Computed values

At the r2SCAN level, α-Ta3Ge shows a mean atomic volume of 17.3 Å³/atom.